{"formula": "SiMe3(OH) adsorbed on bare W(110)", "case": "coverage 0.88 per nm², intact", "xc": "r2SCAN+rVV10", "shortest O_ads–W_surf bond distance [Å]": 2.20, "largest change in Si-O bond length on adsorption [Å]": 0.061, "largest change in Si-C bond length on adsorption [Å]": -0.016, "largest change in O-H bond length on adsorption [Å]": 0.011}
{"formula": "α-gallium nitride", "case": "rhodium at the gallium position (Rh_Ga), net spin 1 μB at charge +1 and 2 μB at charge 0", "xc": "DFT-r2SCAN", "remark": "this method missed its lab check", "E(+1/0) - E_VBM [eV]": 1.08, "E_CBM - E(+1/0) [eV]": 1.29}
{"formula": "CdMe2 adsorbed on bare Cu(111)", "case": "coverage 1.14 per nm², intact", "xc": "rev-vdW-DF2", "remark": "at best metastable, as a reacted form is lower in r2SCAN+rVV10", "shortest Cd_ads–Cu_surf bond distance [Å]": 2.86}
{"formula": "CF3C(O)O* → CF3* + CO2* on Ir(211)", "xc": "rev-vdW-DF2", "remark": "not checked against measurements", "Δ_rE for separately adsorbed species [eV]": 0.00}
{"formula": "single sulfur atom substituted into the rhodium lattice 1.2 Å beneath the (110) face", "case": "S relaxes off the site", "xc": "BEEF-vdW on rescaled rev-vdW-DF2 geometries", "remark": "the same calculation in rev-vdW-DF2 missed its lab check on pure metals", "substitutional formation energy E_f (μ_S from gaseous H2S minus H2, μ_Rh from bulk solid Rh) [eV]": -1.17, "solute segregation energy (zero at the corresponding site 5.2 Å deep, negative where this site is more stable) [eV]": -2.10}
{"formula": "OH⁻-mediated Y–O bond cleavage in the Y(OH)2(H2O)-OSi(OH)3 cluster model of yttrium silicate in aqueous solution", "case": "3 further explicit waters, etchant at 1 mol/L, hydrolysis", "xc": "PBE0-D3(BJ)/SMD//B3LYP-D4", "remark": "this method missed its lab check; the change with temperature is unreliable; the metal has fewer neighbors than in many solids, so may react far more easily than its film; the metal may hold too few waters; ωB97M-V's barriers on metals are below measured ones; forms with a further bridge, which can be much lower, were left out", "log10(k_Eyring/s⁻¹) per bond at 80 °C with 1 mol/L etchant": 9.0}
{"formula": "Ru", "sg": "P63/mmc", "case": "Co on Ru's site at the basal ⟨a⟩ edge dislocation, Burgers vector 1/3⟨11-20⟩, line along ⟨1-100⟩, glide plane (0001), one defect per 9.3 Å of line", "xc": "DFT-PBEsol", "remark": "the same calculation in r2SCAN missed its lab check in other metals", "segregation energy to the dislocation, sign chosen so that positive means attraction [eV]": 0.74}
{"formula": "single Ni atom on free-standing ML 1T-SnS2 with a top-bottom S vacancy pair at the shortest possible separation", "case": "where it lands, in a periodic sheet of 46 atoms", "xc": "r2SCAN+rVV10", "ε_HOMO relative to E_vac on the atom's side [eV]": -6.17, "LUMO level, with the atom-side vacuum level as zero [eV]": -4.97}
{"formula": "thermal ALD of NiAl on Al/Ni-terminated NiAl(110) from Ni(iPr-dad)2, then Al(C2H5)3", "case": "doses: 10 Pa for 2 s then 100 Pa for 10 s, with 5 s purges, iPr-dad: 1,4-diisopropyl-1,4-diazabutadiene", "xc": "a mean-field microkinetic model on RPBE//rev-vdW-DF2 (worse than guessing on published processes)", "remark": "this model missed its lab check; the model has no sink for the precursor's carbon, so any that stays limits growth; no growth of NiAl, with solid C favoured; that may be false, as this functional puts deposition too far uphill; not yet steady", "net growth per cycle of aluminum at a deposition temperature of 400 °C [atoms/nm²]": 0.0091, "net growth per cycle of nickel at a deposition temperature of 400 °C [atoms/nm²]": 0.00}
{"formula": "layered hexagonal GaN alloyed with Zn and Zr (25% and 25% of the cation sublattice, respectively), flat layers imposed", "case": "stress-free, one quasi-random Ga24Zn12Zr12N48 cell", "xc": "DFT (LDA)", "remark": "not checked against measurements", "a [Å]": 3.417, "lattice parameter c [Å]": 4.634}
{"formula": "gas-phase dissociation SiF3(OEt) → SiF3 + OEt", "xc": "ωB97M-V//ωB97X-D3(BJ)", "remark": "not checked against measurements; a structure keeps a stray imaginary mode", "0 K bond dissociation energy [eV]": 5.39}
{"formula": "Ru adatom on CsCl-structured RuSi(111) with Si termination", "case": "ideal cut, lowest-energy termination", "xc": "PBEsol + transition-state theory with r2SCAN vibrations", "remark": "the same calculation in r2SCAN missed its lab check on pure metals' adatoms; this ideal face wouldn't be stable in equilibrium", "log10 D of the defect itself, not weighted by its concentration, in cm²/s at 300 °C": -22.8, "log10 of the surface-layer thickness–diffusivity product for mass transport (δD, cm^3 s^-1), 100 °C, at exact stoichiometry": -57.0, "log10 of the surface-layer thickness–diffusivity product for mass transport (δD, cm^3 s^-1), 300 °C, at exact stoichiometry": -40.6, "log10 of the surface-layer thickness–diffusivity product for mass transport (δD, cm^3 s^-1), 400 °C, at exact stoichiometry": -36.1}
{"formula": "low-cristobalite SiO2 (101) facet terminated by single silanols at 4.9/nm²", "case": "N atom (in Cl2H3HfN2; bonded to H, N and Hf; accepting an H bond from O) of the adsorbed product of the step O-HfCl3* + N2H4 → O-HfCl2(NHNH2)* + HCl (earlier: HfCl4 binds at O-H and loses Cl as HCl), coverage 0.61 per nm²", "xc": "HSE06 ΔSCF on r2SCAN+rVV10 geometries", "remark": "its lab check passed, but had no case like this; the product may have lower forms", "N 1s binding energy (referenced to the vacuum level of the adsorbate-free surface, calibrated to one measured line) [eV]": 404.71}
{"formula": "the gas-phase reaction GaCl2(iPr-amd) → GaCl2 + iPr-amd", "case": "iPr-amd: N,N'-diisopropylacetamidinato", "xc": "a collision-limit estimate on PBE0-D3(BJ)", "remark": "not checked against measurements", "log10 of the upper limit to the high-pressure-limit rate constant (s⁻¹) at 200 °C": -24.0, "log10 of the upper limit to the high-pressure-limit rate constant (s⁻¹) at 300 °C": -16.2, "log10 of the upper limit to the high-pressure-limit rate constant (s⁻¹) at 400 °C": -10.7}
{"formula": "anatase (titanium dioxide)", "case": "copper at the titanium position (Cu_Ti), charge -2, spin 1/2, about C2v symmetry, nucleus: Ti with 6 O at 1.85 to 2.01 Å, 3.72 Å from the atom with the most spin, mean of 2 alike", "xc": "PBEsol on HSE06 geometries", "remark": "not checked against measurements", "quadrupole coupling constant eQV_zz/h for titanium-47 [MHz]": -15.3}
{"formula": "RhSb", "sg": "Pnma", "case": "r2SCAN structure, axes b < a < c", "xc": "DFT-r2SCAN", "resistivity–mean free path product for transport along a, constant-λ approximation [×10⁻¹⁶ Ω m²]": 22.2, "(ρ₀λ)_b, constant mean free path [×10⁻¹⁶ Ω m²]": 19.1, "product of bulk resistivity and electron mean free path for current along c, with constant mean free path [×10⁻¹⁶ Ω m²]": 21.1, "ρλ (constant λ, from direction-averaged σ) [×10⁻¹⁶ Ω m²]": 20.7}
{"formula": "Si(110) surface with all other sites capped by H", "case": "band of the rock of PH2 bonded to Si (one mode per cell) at the reacting site after the step PH3(g) → PH2* + H* (at two bonded surface atoms (bare Si and bare Si)), 1.3 nm² cell", "xc": "DFT-PBEsol", "remark": "the product may have lower forms", "wave number (harmonic) [cm-1]": 657}
{"formula": "interstitial Na in PSG, P/Si = 0.125", "case": "Fermi level at mid-gap", "xc": "HSE06 on r2SCAN geometries", "remark": "not checked against measurements; the glass is a bond-switching model", "thermodynamically stable charge state [e]": 1}
{"formula": "Si3Ge (space group P-4m2) with 12.5% of the Ge atoms replaced by As (1.5×10²¹ cm⁻³)", "case": "ordered alloy, periodic array of neutral dopants, at the undoped r2SCAN lattice, no spin-orbit coupling", "xc": "TASK on r2SCAN geometries", "remark": "not checked against measurements", "ratio of doped to pristine band group velocity at the Fermi level, with supercell folding corrected for": 1, "unfolded-band spectral weight at k_F [%]": 93, "As contribution to the band at the Fermi level [%]": 8.0, "projected weight of the undoped band on the atom to be replaced, at the Fermi surface [%]": 4.5}
{"formula": "Co at the coincidence heterointerface of Rh(111) on Si-terminated 3C-SiC(111)", "case": "substituting on the most open Rh site, one solute atom per 0.75 nm², matched at 4:3 surface cells, rotated by 30°, SiC strained by 0.7% and 0.7%", "xc": "DFT-r2SCAN", "remark": "not checked against measurements; an idealized interface, with no sites tried inside the SiC", "solute segregation energy, referenced to a substitutional site in bulk Rh (negative values favour segregation) [eV]": 0.16}
{"formula": "(211) twin boundary in rutile SnO2", "xc": "DFT-r2SCAN", "closest O-O contact distance [Å]": 2.53, "smallest O-Sn interatomic separation [Å]": 1.92, "closest Sn-Sn contact distance [Å]": 3.18}
{"formula": "the gas-phase reaction Rh(allyl)(cod) + H2 → RhH(cod) + propene", "case": "cod: 1,5-cyclooctadiene", "xc": "ωB97M(2)//PBE0-D3(BJ)", "remark": "not checked against measurements", "ΔH_298K for the reaction [kJ mol⁻¹]": 126.3}
{"formula": "gas-phase dissociative ionization e⁻ + GeMe2(vinyl) → GeMe(vinyl)⁺ + CH3 + 2 e⁻", "xc": "PBE0-D3(BJ)//ωB97X-D3(BJ)", "remark": "not checked against measurements", "thermochemical onset at 0 K [eV]": 9.78}
{"formula": "gaseous HfCl2(OPh)", "case": "name: dichloro(phenoxo)hafnium", "xc": "ωB97M-V//ωB97X-D3(BJ)", "remark": "not checked against measurements", "electron affinity E(optimized neutral) − E(optimized anion) [eV]": 1.20}